Q: What does PBE0-D3(BJ) give for the gas-phase reaction SnCl3(OSiH3) → SnCl3 + OSiH3?
A: The Sn-O distance to the leaving ligand in the reactant is 1.920 Å, the total Wiberg-Mayer bond order to the leaving ligand is 0.73, the relaxed force constant of the bond that breaks is 365 N/m, the Bader charge on the leaving ligand in the reactant is -0.62 e and the electronic dissociation energy to unrelaxed fragments is 367 kJ/mol.

Task: estimate the rev-vdW-DF2 result for adsorbed SiClI on silicon-terminated MoSi2(10-11) (hexagonal polymorph) (remark: the surface itself rearranges).
Answer: net Bader charge on the adsorbate -0.19 e, work function change on adsorption (one adsorbate per 1.07 nm²) -0.04 eV and highest harmonic wavenumber of the adsorbate 508 cm-1

Task: estimate the DFT (PBEsol) result for the twin boundary on the (-111) plane of β-Ga2O3 (remark: not checked against measurements).
Answer: grain boundary energy 1.064 J/m²

Q: What does PBEsol on rescaled r2SCAN geometries (VASP) give for Pd interstitial at the (111) CTB in Si (space group Fd-3m) (net charge 0 e) (remark: not checked against measurements)?
A: The segregation energy (on the lowest site in the fault, negative if bound) is 0.009 eV.

Q: What does HSE06 on r2SCAN+rVV10 geometries give for oxygen-deficient m-HfO2, S.G. P21/c, 3.12% of the oxygen sublattice vacant without charge compensation (Hf32O62 cell, energetically most favorable orientation of this phase when held to the polar phase's (001) plane at +2% equibiaxial strain) (remark: not checked against measurements)?
A: The calculated band gap (counting any defect levels) is 2.00 eV.

Task: estimate the transition-state theory on r2SCAN+rVV10 result for the reaction MoO2Cl2 → MoO2Cl* + Cl* at a full inhibitor layer of trimethoxy(phenyl)silane (bound by SiPh(OMe)3 → SiC9H13O3* + ½ H2; 1.3 per nm²), less one molecule per cell, on bare Mo(110) (1.54 nm² cell, gas at 10 Pa) (remark: not checked against measurements; an upper limit; with estimated vibrations).
Answer: log10 of the net rate per site in s⁻¹, ignoring competing reactions (250 °C) 4.2, log10 of the net rate per site in s⁻¹, ignoring competing reactions (400 °C) 4.2 and log10 of the net rate per site in s⁻¹, ignoring competing reactions (550 °C) 4.1

Task: estimate the r2SCAN+rVV10 result for H-passivated Si0.5Ge0.5(100)-2×1 (1 H/dimer atom) at an added O coverage of 0.8 atoms nm⁻² (surface area of 1.23 nm² per cell) (remark: a rebuilt layer, which a real surface needn't reach; from a provisional projection; one random arrangement of the alloy).
Answer: mean O-Si ICOHP (added O bonded to 2 Si) -8.07 eV and mean O-Si bond order ICOBI (added O bonded to 2 Si) 0.77

Task: estimate the ωB97M-V//ωB97X-D3(BJ) result for gaseous SbHPh (name: hydrido(phenyl)antimony) (remark: not checked against measurements).
Answer: adiabatic electron affinity 1.42 eV

Task: estimate the transition-state theory on r2SCAN+rVV10 result for the reaction HfCl4 → HfCl3* + Cl* at a full inhibitor layer of 2,2,6,6-tetramethyl-3,5-heptanedione (enol) (bound by Hthd → C11H19O2* + ½ H2; 1.3 per nm²), less one molecule per cell, on clean W(110) (1.48 nm² surface unit cell, gas-phase pressure of 10 Pa) (remark: not checked against measurements; the product can fall back, so it assumes a further step that takes 1 s; with estimated vibrations).
Answer: log10 of the net rate per site in s⁻¹, ignoring competing reactions (150 °C) -1.1, log10 of the net rate per site in s⁻¹, ignoring competing reactions (250 °C) -0.8 and log10 of the net rate per site in s⁻¹, ignoring competing reactions (350 °C) -0.6

Task: estimate the r2SCAN+rVV10 result for an inhibitor layer of octylphosphonic acid (bound by OctPO3H2 → OctPO3H2*) on amorphous Al2O3 with 7.2 OH per nm² (1.11 nm² cell, 0.9 molecules per nm²) (remark: one patch of a glass that a learned potential made; some protons have moved; the slab has a lower form).
Answer: highest occupied level of the slab (relative to vacuum) -6.54 eV and lowest unoccupied level of the slab (relative to vacuum) -2.00 eV

Task: estimate the optB88-vdW//rev-vdW-DF2 result for the reaction HCHO* → HCO* + H* on Al/Sc-terminated Al3Sc(111) (remark: not checked against measurements).
Answer: reaction energy (each species adsorbed separately) 0.37 eV

Q: What does PBEsol ΔSCF on r2SCAN+rVV10 geometries give for a C atom (bonded to 2 H, N and C; one of 2 alike) of gaseous (diethylamino)trimethylsilane (SiMe3(NEt2)) (isolated molecule)?
A: The core-level C 1s binding energy (from the vacuum level, calibrated to one measured line) is 291.12 eV and the core-level C 1s binding-energy shift (relative to C bonded to 4 H in gaseous CH4) is 0.28 eV.

Task: estimate the harmonic transition-state theory on r2SCAN+rVV10//rev-vdW-DF2 result for cleavage of hydrogen from surface-bound CH3O, with HCHO and H both staying adsorbed, on TaSi2(10-12) terminated by silicon (remark: the same calculation in rev-vdW-DF2 missed its lab check on barriers).
Answer: log10 of the forward rate constant in s⁻¹ (200 °C) -3.4, log10 of the forward rate constant in s⁻¹ (300 °C) -0.6 and log10 of the forward rate constant in s⁻¹ (400 °C) 1.4

Task: estimate the ωB97M-V//ωB97X-D3(BJ) result for the gas-phase dissociative ionization e⁻ + Co(CO) → Co⁺ + CO + 2 e⁻ (remark: not checked against measurements; unsure, as CCSD(T) disagrees; spin-contaminated).
Answer: thermochemical threshold energy at 0 K 8.25 eV

Q: What does scalar-relativistic r2SCAN give for the scandium–titanium neutral-atom pair in isolation (classical trajectories on the repulsive branch of the lowest potential curve found, Ti impinging on stationary Sc, laboratory impact energy) (remark: not checked against measurements)?
A: The nuclear stopping cross section (at 206 eV) is 330 eV Å², the nuclear stopping cross section (at 619 eV) is 581 eV Å², the nuclear stopping cross section (at 2065 eV) is 998 eV Å² and the nuclear stopping cross section (at 6194 eV) is 1400 eV Å².

Q: What does HSE06 on r2SCAN+rVV10 geometries give for zinc blende AlN co-doped with 16.7% Mg and 16.7% Si on the cation sites (fully relaxed Al32Mg8Si8N48 supercell, one special quasi-random structure) (remark: not checked against measurements)?
A: The highest filled level relative to the wurtzite phase's (aligned at the anions) is -0.39 eV and the lowest empty level relative to the wurtzite phase's (aligned at the anions) is -0.83 eV.

Q: What does r2SCAN-D4//ωB97X-D3(BJ) (ωB97X-V for some structures) give for the reactant complex of the gas-phase ligand exchange Ni(tmeda)Cl2 + Si2H6 → NiH(tmeda)Cl + SiH3SiH2Cl (triplet; tmeda: tetramethylethylenediamine) (remark: not checked against measurements)?
A: The enthalpy at 298 K relative to the separated reactants is -20.1 kJ/mol.

Q: What does transition-state theory on r2SCAN+rVV10 give for MoCl5 adsorbed on clean Pt(111) (A = 1.07 nm² per cell) (remark: includes a change of the surface's moments; its electronic state is in doubt)?
A: The Arrhenius activation energy of molecular desorption (250 °C) is 3.17 eV, the log10 of the prefactor of molecular desorption in s⁻¹ (250 °C) is 18.1, the log10 of the rate constant of molecular desorption in s⁻¹ (150 °C) is -19.7, the log10 of the rate constant of molecular desorption in s⁻¹ (250 °C) is -12.5, the log10 of the rate constant of molecular desorption in s⁻¹ (350 °C) is -7.6 and the log10 of the rate constant of molecular desorption in s⁻¹ (450 °C) is -4.1.

Task: estimate the rev-vdW-DF2 result for the Al(C2H5)2* + RuF5* → Al(C2H5)2F* + RuF4* step on the (100) surface of RuAl with Al termination (remark: this method missed its lab check; a lower minimum lies just before the saddle).
Answer: activation barrier from the separately adsorbed reactants 0.33 eV

Task: estimate the DFT (PBEsol) result for AlN (wurtzite), Lu content 8.33% of cation sites ((0001) film, in-plane biaxial strain -3%, a single quasi-random Al44Lu4N48 configuration) (remark: not checked against measurements).
Answer: lattice constant a 3.070 Å and lattice constant c 5.123 Å

Task: estimate the rev-vdW-DF2 result for BCl3 on unpassivated, bare Cu(111) (molecular adsorption, coverage 1.14 nm⁻²) (remark: the same calculation in r2SCAN+rVV10 missed its lab check).
Answer: adsorption energy (negative if bound) -0.41 eV

Task: estimate the DFT (PBEsol) result for C-segregated Mo(110)/wz-AlN(000-1) coincidence interface, N-terminated (A = 0.84 nm² per solute, coincidence lattice of 6:5 surface meshes, azimuthal rotation 19.5°, AlN strained by 1.4% and -0.6%) (remark: the same calculation in r2SCAN missed its lab check; an idealized interface, with no sites tried inside the AlN; includes a transfer of charge that parted faces wouldn't have).
Answer: Rice-Wang change in the work of separation per solute atom (negative if embrittling) (solute on the AlN fracture surface) -2.75 eV

Q: What does transition-state theory on HSE06-D3(BJ)//r2SCAN+rVV10 give for hydridodimethylaluminium adsorbed on SiOCH, modeled as methylated amorphous SiO2 with 2.8 Si-CH3 and 1.4 OH per nm² (1.45 nm² surface unit cell, gas-phase pressure of 10 Pa) (remark: not checked against measurements; one patch of a glass that a learned potential made; the slab may have a lower form)?
A: The log10 of the equilibrium fractional coverage by the intact molecule, ignoring reactions (250 °C) is -3.2.

Q: What does DFT (r2SCAN) give for an H atom (of a hydroxyl; nearest O at 0.974 and 1.96 Å; its O has Ga at 2.00 Å (which has 5 O), In at 2.16 Å (5 O)) at interstitial H (charge -1; as a hydroxyl; nearest metals Ga at 2.5 Å, Ga at 2.7 Å, In at 2.7 Å, Ga at 3.3 Å and Zn at 3.3 Å) in amorphous InGaZnO4 with a low mass density of 5.24 g cm⁻³ (remark: such values missed their lab check, which had only other elements; a learned potential made the glass; metals trap two of the electrons, and in HSE06 such forms are almost never as stable as charge +1; includes a lasting rearrangement of the glass)?
A: The quadrupole coupling C_Q of ²H is 0.265 MHz and the field-gradient asymmetry η is 0.06.

Q: What does HSE06 ΔSCF give for an O atom (bonded to 1 Si at 1.61 Å and 1 Zr at 2.06 Å with an angle of 122°; 2.5 Å from the defect's centre; 0.5 Å into the amorphous SiO2 from the interface) at an O vacancy (charge -2; 1.8 Å into the orthorhombic Hf0.5Zr0.5O2 from the interface) in a stack of orthorhombic Hf0.5Zr0.5O2(100) on amorphous SiO2 (remark: atoms' shifts narrowly missed their lab check; one small model of the interface; the alloy is an ordered stand-in; includes this model's interface dipole)?
A: The core-level O 1s binding-energy shift (relative to the mean line inside the orthorhombic Hf0.5Zr0.5O2 without the defect) is -0.95 eV.

Task: estimate the DFT (r2SCAN) result for polar o-Hf0.5Zr0.5O2 with 3.12% of the cations replaced by Pb and 1.56% of the O sites left vacant as compensation (cell and ions relaxed to zero stress, single Zr16Hf15PbO63 SQS cell, single-domain state, 1 along the long axis, 3 along P measured from the fluorite phase) (remark: not checked against measurements).
Answer: piezoelectric constant d33 -1.5 pm/V, piezoelectric constant d31 -3.9 pm/V, piezoelectric constant d32 -2.9 pm/V, piezoelectric constant d15 -3.7 pm/V, piezoelectric constant d24 7.6 pm/V and piezoelectric constant d33,f of a clamped film (along c) -3.44 pm/V

Task: estimate the harmonic transition-state theory on RPBE//rev-vdW-DF2 result for CH2C(CH2)NC(CH3)NCCH2* → CH3C(N)NC(CH2)CH2* + CH2C* on Ni-terminated δ-Ni2Si(100) (b < a < c).
Answer: log10 of the forward rate constant in s⁻¹ (200 °C) 1.2, log10 of the forward rate constant in s⁻¹ (300 °C) 3.4, log10 of the forward rate constant in s⁻¹ (400 °C) 5.0 and log10 of the backward rate constant in s⁻¹ (300 °C, per site at unit coverages) 0.2

Q: What does ωB97M-V//ωB97X-D3(BJ) give for the gas-phase dissociation AlCl3(thf)⁻ (in loosely held pieces) → AlCl2(thf)⁻ (as loosely held pieces) + Cl (thf: tetrahydrofuran) (remark: not checked against measurements; the ion is at best metastable; a dipole-bound anion wouldn't show in this basis)?
A: The dissociation energy at 0 K is 3.82 eV.

Task: estimate the r2SCAN on r2SCAN+rVV10 geometries result for a surface O atom (bonded to H and Ga, and to Hf of the adsorbate; level with the adsorbate-free surface's top heavy atom) beside the adsorbed product of the step O-H* + HfCl4 → O-HfCl3* + HCl on (110) surface of GaAs with one OH group bound to each outermost gallium atom and one hydrogen atom to each outermost arsenic atom (surface coverage 0.74 nm⁻²) (remark: the surface is metastable, as it has a lower form; the product may have lower forms).
Answer: Bader charge of O (ground state) -1.28 e and Bader charge of O (with the core hole, counting its charge) -0.84 e

Q: What does harmonic transition-state theory on RPBE//rev-vdW-DF2 give for Al–ligand bond scission in adsorbed Al(CH3CH(CH2)CH3)3Cl yielding surface-bound Al(CH3CH(CH2)CH3)2Cl and CH3CH(CH2)CH3 fragments on Al/Rh-terminated RhAl(110)?
A: The log10 of the forward rate constant in s⁻¹ (200 °C) is 8.3, the log10 of the forward rate constant in s⁻¹ (300 °C) is 9.2 and the log10 of the forward rate constant in s⁻¹ (400 °C) is 9.8.

Q: What does r2SCAN+rVV10 give for monoclinic (P21/c) HfO2 with Gd on 6.25% of the cation sites and compensating vacancies on 1.56% of the O sites (clamped to the polar phase's (001) plane at -3% biaxial strain, in its own lowest orientation, one quasi-random Hf30Gd2O63 cell)?
A: The effective coordination number of Gd is 6.7, the mean bond length of Gd is 2.258 Å, the effective coordination number of Hf is 6.5, the mean bond length of Hf is 2.095 Å, the effective coordination number of O is 3.3 and the mean bond length of O is 2.102 Å.

Q: What does B2GP-PLYP-D3(BJ)//ωB97X-D3(BJ) give for the gas-phase dissociative electron attachment e⁻ + SiH(NHtBu) → Si(NHtBu)⁻ + H (remark: not checked against measurements; a ground state's spin is unsure)?
A: The thermochemical threshold energy at 0 K is 3.13 eV.